DFT results

Sr2GaGeN in P21/m; r2SCAN shifted to the HSE06 gap; refractive index at 589 nm (along b): 3.42; refractive index at 589 nm (at 13° from c): 2.77; refractive index at 589 nm (at 32° from a): 3.32
LiAgIn2Te4 in I-42m; r2SCAN+rVV10 shifted to the HSE06 gap; refractive index at 589 nm (across c): 3.17; refractive index at 589 nm (along c): 3.23